Simulation summary

crystal  symmetry  case  functional  remark  result
bixbyite In2O3  -  defect pair of F substituting for O and a F interstitial defect (F(O)–F(i)), most stable geometry for each charge state  DD-r2SCAN  not checked against measurements  defect relaxation volume for q = 0 6.9 Å³; lowest (most negative or least positive) strain derivative of the formation energy among defect orientations, (001) biaxial tension, q = 0 -106 meV/%; upper bound over defect orientations of the formation energy change per unit tensile biaxial strain in the (001) plane, defect charge 0 -63 meV/%; strain derivative of the defect formation energy for uniaxial stress along [110] (tensile strain positive), charge state 0, minimum over defect orientations -63 meV/%; maximum ∂E_form/∂ε over orientations, uniaxial tension along [110] with lateral relaxation, charge state 0 5 meV/%
Al3Ni2  No. 164  Mg substituting for Ni (Mg(Ni))  DFT-r2SCAN  -  relaxation volume V_rel calculated with a supercell of 180 lattice sites 12.6 Å³; shortest defect–Al distance 2.55 Å; Bader charge of the Mg defect atom 1.49 e
α-Al2O3  R-3c  interstitial Ru, in the lowest form on its migration path  DFT-HSE06  not checked against measurements  defect relaxation volume in charge state +2 at EF = E_VBM 15.5 Å³; relaxation volume (charge state +2, electron reservoir at the CBM) 31.9 Å³
Ni  Fm-3m  Mo on Ni's site  DFT-PBEsol  the same calculation in RPBE missed its lab check  defect relaxation volume 4.3 Å³; biaxial strain coefficient of the formation energy, (111) plane, tensile strain positive -85 meV/%; ∂E_form/∂ε for [100] uniaxial loading with free lateral relaxation, tensile strain positive -17 meV/%
C  Fd-3m  interstitial H, in its lowest form at each charge  DD-r2SCAN  -  defect relaxation volume in charge state +1 at EF = E_VBM 3.7 Å³; relaxation volume (charge state +1, electron reservoir at the CBM) 4.6 Å³; lower bound over defect orientations of the formation energy change per unit tensile biaxial strain in the (001) plane, charge +1, Fermi level at VBM -193 meV/%; maximum dE_f/dε over defect orientations for biaxial tensile strain in the (001) plane, q = +1, EF at the VBM -192 meV/%; rate of change of the formation energy with uniaxial-stress tensile strain along [110], q = +1, Fermi energy at the valence band edge, lowest value over orientations -151 meV/%; formation energy change per unit tensile strain under [110] uniaxial stress, highest value over orientations, q = +1, EF at the valence band maximum -40 meV/%
Ag  Fm-3m  Sb on Ag's site at the intrinsic stacking fault on (111)  r2SCAN (VASP)  -  relaxation volume at a bulk-like site far from the fault plane 8.1 Å³
Ni3Si  No. 221  carbon displaced off-center from the silicon lattice site  DFT-r2SCAN  -  relaxation volume V_rel calculated with a supercell of 216 lattice sites 1.0 Å³; shortest defect–Ni distance 1.84 Å; off-center displacement of the C defect atom 1.09 Å; Bader charge of the C defect atom -0.71 e
zinc-blende InP  -  defect pair of Si substituting for In and an In vacancy (Si(In)–V(In)), at the energy minimum of the migration path  DFT-PBEsol  the same calculation in r2SCAN missed its lab check  defect relaxation volume in charge state -2 at EF = E_VBM -42.8 Å³; relaxation volume (charge state -2, electron reservoir at the CBM) -68.6 Å³
ZrHfO4  No. 7  Fe substituting for Hf (Fe(Hf)), ordered alloy, lowest-energy configuration for each charge state  DFT-HSE06  not checked against measurements  defect relaxation volume in charge state -1 at EF = E_VBM -0.7 Å³; relaxation volume (charge state -1, electron reservoir at the CBM) -2.5 Å³
2H-AlN  -  defect pair of O substituting for N and a native N interstitial (O(N)–N(i)), most stable geometry for each charge state  DD-r2SCAN  not checked against measurements  defect relaxation volume for q = 0 9.2 Å³; rate of change of formation energy with (001) in-plane biaxial tensile strain at charge 0 -99 meV/%; strain derivative of the defect formation energy for uniaxial stress along [100] (tensile strain positive), charge state 0, minimum over defect orientations -51 meV/%; maximum ∂E_form/∂ε over orientations, uniaxial tension along [100] with lateral relaxation, charge state 0 -3 meV/%
NiAl  Pm-3m  Al on Ni's site  DFT-r2SCAN  -  relaxation volume V_rel calculated with a supercell of 216 lattice sites 6.7 Å³; shortest defect–Al distance 2.60 Å; Bader charge of the Al defect atom 0.03 e
4H-SiC  P63mc  N on C's site next to a vacancy of Si, in its lowest form at each charge  DFT-r2SCAN  not checked against measurements  defect relaxation volume for q = 0 0.4 Å³; rate of change of formation energy with (001) in-plane biaxial tensile strain at charge 0 63 meV/%; strain derivative of the defect formation energy for uniaxial stress along [100] (tensile strain positive), charge state 0, minimum over defect orientations 8 meV/%; maximum ∂E_form/∂ε over orientations, uniaxial tension along [100] with lateral relaxation, charge state 0 34 meV/%
NiSi  No. 62  F bound to the Ni vacancy, F adjacent to 2 Si  DFT-r2SCAN  rough, from a coarse k-mesh  defect relaxation volume 4.5 Å³
monoclinic HfO2  -  La substituting for Hf (La(Hf)), most stable geometry for each charge state  DFT-HSE06  not checked against measurements  defect relaxation volume for q = 0 14.0 Å³
diamond cubic Si  Fd-3m  interstitial Ca, in its lowest form at each charge  DFT-HSE06  -  defect relaxation volume in charge state +1 at EF = E_VBM 21.2 Å³; relaxation volume (charge state +1, electron reservoir at the CBM) 18.3 Å³; formation energy shift per percent of tensile biaxial (001) strain, q = +1, at EF = EV -163 meV/%; rate of change of the formation energy with uniaxial-stress tensile strain along [110], q = +1, Fermi energy at the valence band edge, lowest value over orientations -77 meV/%; formation energy change per unit tensile strain under [110] uniaxial stress, highest value over orientations, q = +1, EF at the valence band maximum -75 meV/%
low quartz (SiO2)  -  O vacancy (V(O)), most stable geometry for each charge state  DFT-HSE06  not checked against measurements  defect relaxation volume in charge state +2 at EF = E_VBM -4.4 Å³; relaxation volume (charge state +2, electron reservoir at the CBM) 29.3 Å³; formation energy shift per percent of tensile biaxial (001) strain, q = +2, at EF = EV 19 meV/%; rate of change of the formation energy with uniaxial-stress tensile strain along [100], q = +2, Fermi energy at the valence band edge, lowest value over orientations -12 meV/%; formation energy change per unit tensile strain under [100] uniaxial stress, highest value over orientations, q = +2, EF at the valence band maximum 33 meV/%
WSi2  No. 139  W vacancy diffusion, self-diffusion  DFT-r2SCAN  a structure wasn't relaxed in its final electronic state  defect-induced volume change upon relaxation, lowest-energy state -2.7 Å³; saddle-point relaxation volume 8.6 Å³
Pt  No. 225  O(i) diffusion, highest-energy TS for 3D migration, O neighbors: 4 Pt  DFT-r2SCAN  run without spin, though r2SCAN would give the crystal moments; rough, from a coarse k-mesh  defect relaxation volume 14.0 Å³
monoclinic ZrO2  -  defect pair of Ge substituting for Zr and a native O interstitial (Ge(Zr)–O(i)), most stable geometry for each charge state  DD-r2SCAN  not checked against measurements  defect relaxation volume in charge state +1 at EF = E_VBM 0.5 Å³; relaxation volume (charge state +1, electron reservoir at the CBM) 0.8 Å³
zinc-blende GaP  -  defect pair of O substituting for P and a H interstitial defect (O(P)–H(i)), most stable geometry for each charge state  DFT-HSE06  not checked against measurements  defect relaxation volume in charge state +2 at EF = E_VBM 9.9 Å³; relaxation volume (charge state +2, electron reservoir at the CBM) 3.6 Å³; lower bound over defect orientations of the formation energy change per unit tensile biaxial strain in the (001) plane, charge +2, Fermi level at VBM -88 meV/%; maximum dE_f/dε over defect orientations for biaxial tensile strain in the (001) plane, q = +2, EF at the VBM -10 meV/%; rate of change of the formation energy with uniaxial-stress tensile strain along [110], q = +2, Fermi energy at the valence band edge, lowest value over orientations -45 meV/%; formation energy change per unit tensile strain under [110] uniaxial stress, highest value over orientations, q = +2, EF at the valence band maximum 29 meV/%
fluorite-type CoSi2  -  Cr substituting for Co (Cr(Co))  DFT-r2SCAN  not checked against measurements  defect relaxation volume 7.3 Å³; site-projected magnetic moment at the solute, μ_solute 2.1 Bohr magnetons; total magnetization change on defect formation 2.6 Bohr magnetons; biaxial strain coefficient of the defect formation energy ((001) plane, tensile positive), lowest value over all orientations -187 meV/%; maximum dE_f/dε over defect orientations for biaxial tensile strain in the (001) plane -14 meV/%; dE_f/dε for uniaxial stress ∥ [100] (ε > 0 in tension, min. over orientations) -59 meV/%
monoclinic Ga2O3  -  defect pair of F substituting for O and N substituting for O (F(O)–N(O)), most stable geometry for each charge state  DFT-r2SCAN  the pair may not be bound; not checked against measurements  defect relaxation volume in charge state +2 at EF = E_VBM 5.1 Å³; relaxation volume (charge state +2, electron reservoir at the CBM) 19.6 Å³; formation energy shift per percent of tensile biaxial (001) strain, q = +2, at EF = EV -215 meV/%; slope of defect formation energy vs. tensile strain, uniaxial stress along [100], charge +2, Fermi level at the valence band edge -90 meV/%
NbAl3  No. 139  Ti substituting for Al (Ti(Al)), Al(4d) site in the D0_22 phase  DFT-r2SCAN  -  relaxation volume V_rel calculated with a supercell of 256 lattice sites 4.3 Å³; shortest defect–Al distance 2.74 Å; Bader charge of the Ti defect atom 1.05 e
L12 ScAl3  -  Mn substituting for Sc (Mn(Sc))  RPBE  not checked against measurements  defect relaxation volume -7.6 Å³; site-projected magnetic moment at the solute, μ_solute 3.1 Bohr magnetons; total magnetization change on defect formation 3.3 Bohr magnetons; biaxial strain coefficient of the formation energy, (001) plane, tensile strain positive 61 meV/%; ∂E_form/∂ε for [100] uniaxial loading with free lateral relaxation, tensile strain positive 25 meV/%